r²SCAN + harmonic transition-state theory gives a threefold-coordinated Si atom (Si_2O≡Si•) near the interface of La-doped HfO₂/SiO₂ on Si(001) (0.5 Å into the Si from interface 1, the upper (001) face of Si against SiO2, total charge 0, reaction: Si-H → bare Si + H in a nearby bond) (remark: one path at one site in one model; only H's modes are counted; no tunnelling; the same calculation in HSE06 missed its lab check) a kinetic isotope effect on the forward rate, hydrogen over deuterium (at 125 °C) of 1.8, a kinetic isotope effect on the forward rate, hydrogen over deuterium (at 400 °C) of 1.6, a kinetic isotope effect on the reverse rate, hydrogen over deuterium (at 125 °C) of 1.7 and a kinetic isotope effect on the reverse rate, hydrogen over deuterium (at 400 °C) of 1.5.
r²SCAN+rVV10 + harmonic transition-state theory gives a dangling bond on an O atom bonded to two Hf, near the interface between amorphous HfO₂ and 1L MoS₂ (1.5 Å into the amorphous HfO2 from interface 2, total charge 0, reaction: O-H + H′2 → O-H′ + HH′) (remark: one path at one site in one model; may include a change elsewhere in the stack; only H's modes are counted; no tunnelling; not checked against measurements) a kinetic isotope effect on the forward rate, hydrogen over deuterium (at 125 °C) of 3.1, a kinetic isotope effect on the forward rate, hydrogen over deuterium (at 400 °C) of 2.4, a kinetic isotope effect on the reverse rate, hydrogen over deuterium (at 125 °C) of 3.3 and a kinetic isotope effect on the reverse rate, hydrogen over deuterium (at 400 °C) of 2.4.